With r2SCAN+rVV10, we obtain for 2,4,6-trichloro-1,3,5-triazine (C3N3Cl3) (space group #15) a mean electron mass of 3.00 m_e.

With DFT (r2SCAN), we obtain for ordered AgSe0.5S1.5 (space group #9) a mean electron mass of 0.63 m_e.

Calculations on La2MgMnO6 (space group R-3) with r2SCAN+U yield a mean electron mass of 2.10 m_e.

Calculations on KLi2Bi (space group #59) with r2SCAN+rVV10 yield a mean electron mass of 0.18 m_e.

Calculations on K2YF5 (space group Pnma) with DFT (r2SCAN) yield a mean electron mass of 0.56 m_e.

With r2SCAN+rVV10, we obtain for C30H24CoN4O14 (space group #2) a mean electron mass of 2.10 m_e.

Calculations on t-lithium manganese(III) oxide with r2SCAN+U yield a mean electron mass of 2.70 m_e.

With r2SCAN+rVV10, we obtain for Ba4Fe3Se10 (space group #14) a mean electron mass of 6.50 m_e.